First-principles data

- CSi4Sn3 (space group Pmm2), +2% biaxial strain in the (001) plane: r2SCAN meta-GGA maximum distance from Si to its first-shell neighbors 2.567 Å, relative change in the (001) interplanar spacing -1.727 %
- Si3Ge4 (space group C2/m), at 1 GPa: r2SCAN meta-GGA maximum distance from Si to its first-shell neighbors 2.398 Å, relative volume change -1.166 %
- Sn3Ge4Si3 (space group Imm2): HSE06 hybrid DFT maximum distance from Si to its first-shell neighbors 2.581 Å
- CuMnSc2Si4 (space group Amm2), +2.4% biaxial strain in the (001) plane: r2SCAN meta-GGA maximum distance from Si to its first-shell neighbors 3.076 Å, relative change in the (001) interplanar spacing -1.234 %
- NiSi3Zr (space group Cmmm): r2SCAN meta-GGA maximum distance from Si to its first-shell neighbors 2.350 Å
- wurtz-kesterite Ag2S4SiZn, +1.5% uniaxial strain along [001]: HSE06 hybrid DFT maximum distance from Si to its first-shell neighbors 2.136 Å, mean transverse strain ε_trans -0.500 %
- Ag2BaSe2SiTe2 (space group Fmm2), +3% uniaxial strain along [001]: HSE06 hybrid DFT maximum distance from Si to its first-shell neighbors 2.513 Å, mean transverse strain ε_trans -0.826 %
- Ge3SiC2 (space group Cm), at 5 GPa: r2SCAN meta-GGA maximum distance from Si to its first-shell neighbors 1.897 Å, relative volume change -3.562 %
- ordered Co3Si0.5Ge1.5 (space group Cm), -1.2% uniaxial strain along [001]: r2SCAN meta-GGA maximum distance from Si to its first-shell neighbors 2.461 Å, mean transverse strain ε_trans 0.364 %
- In4O8Si (space group C2/m), at 12 GPa: r2SCAN meta-GGA maximum distance from Si to its first-shell neighbors 1.682 Å, relative volume change -10.37 %
- Ca3SiO (space group Imma), +1% uniaxial strain along [100]: HSE06 hybrid DFT maximum distance from Si to its first-shell neighbors 3.569 Å, mean transverse strain ε_trans -0.164 %
- monoclinic Pt3Si, -3% biaxial strain in the (100) plane: r2SCAN meta-GGA maximum distance from Si to its first-shell neighbors 2.603 Å, relative change in the (100) interplanar spacing 4.377 %
- CrSi6V2 (space group C222): r2SCAN meta-GGA maximum distance from Si to its first-shell neighbors 2.639 Å